{"compound": "the Σ27 (115)[1-10] symmetric tilt grain boundary in CsCl-type NiAl", "method": "LAK + Landauer transport", "remark": "the same calculation in r2SCAN missed its lab check on pure metals' clean boundaries", "specific resistance [fΩ m²]": 0.735, "average electron reflection coefficient [%]": 42.2, "areal Landauer conductance [×10¹⁵ S/m²]": 0.5736}
{"compound": "the Σ55 (756)[11-2] symmetric tilt grain boundary in bcc W", "method": "r2SCAN + Landauer transport", "remark": "this method missed its lab check; may not be converged", "specific resistance [fΩ m²]": 1.30, "average electron reflection coefficient [%]": 52.3, "areal Landauer conductance [×10¹⁵ S/m²]": 0.4015}
{"compound": "the Σ3 (111)[1-10] symmetric tilt grain boundary (coherent twin) in fcc Ir", "method": "LAK + Landauer transport", "remark": "the same calculation in r2SCAN missed its lab check", "specific resistance [fΩ m²]": 0.0989, "average electron reflection coefficient [%]": 15.5, "areal Landauer conductance [×10¹⁵ S/m²]": 1.571}
{"compound": "Σ83 (735)[11-2] symmetric tilt grain boundary in CsCl-type IrAl", "method": "r2SCAN + Landauer transport", "remark": "this method missed its lab check on pure metals' clean boundaries; may not be converged", "specific resistance [fΩ m²]": 9.19, "average electron reflection coefficient [%]": 74.0, "areal Landauer conductance [×10¹⁵ S/m²]": 0.08059}
{"compound": "Σ57 (774)[1-10] symmetric tilt grain boundary in bcc Mo", "method": "PBEsol + Landauer transport", "remark": "the same calculation in r2SCAN missed its lab check", "specific resistance [fΩ m²]": 0.873, "average electron reflection coefficient [%]": 52.0, "areal Landauer conductance [×10¹⁵ S/m²]": 0.5961}
{"compound": "asymmetric 21.8° grain boundary (1 -5 3)/(1 -17 5) (Σ21) in fcc Cu", "method": "PBEsol + Landauer transport", "remark": "the same calculation in r2SCAN missed its lab check", "specific resistance [fΩ m²]": 0.136, "mean electron reflectance with the (1 -5 3) grain as the incident side [%]": 14.1, "mean electron reflectance with the (1 -17 5) grain as the incident side [%]": 13.0, "areal Landauer conductance [×10¹⁵ S/m²]": 0.9939}
{"compound": "Σ43 (761)[-111] symmetric tilt grain boundary in fcc Al", "method": "r2SCAN + Landauer transport", "remark": "this method missed its lab check", "specific resistance [fΩ m²]": 0.265, "average electron reflection coefficient [%]": 26.7, "areal Landauer conductance [×10¹⁵ S/m²]": 1.006}